Simulation summary

formula  symmetry  theory  remark  mixing energy relative to MgCd$_{4}$O$_{5}$ and MgHg$_{4}$O$_{5}$ in the I4/m structure [meV atom⁻¹]
MgCd2Hg2O5  C2/m  MACE-MPA-0 (machine-learned potential)  doubtful: the cell and its end members may not have kept one structure  11.40
monoclinic MgCdHg$_{3}$O$_{5}$  Cm  optPBE-vdW  doubtful: the cell and its end members may not have kept one structure  7.210